Calculated properties

According to PBEsol, the (010) face of CoBa2N2 in C2/m (film 5.6 angstroms in thickness) has a D(E) averaged from about 0.2 eV below to about 0.2 eV above EF of 0.626 states/eV per atom, a spin polarisation of the electronic states near the Fermi level of -14.23 % and a maximum site-projected spin moment of 0.921 μ_B.